We ran GGA-PBEsol on Cd3Zn4SSe6 (Cm) (+1.5% uniaxial strain along [010]) and found that its harmonic average of the effective mass of holes over crystal directions is 0.219 m0, its strain-induced change in total energy is 0.935 meV per atom and its uniaxial stress σ (positive in tension) is 0.901 GPa.
When Cs2AlH5 (P4/mmm, tetragonal) is calculated with DFT-LDA, the harmonic average of the effective mass of holes over crystal directions is 0.874 m0.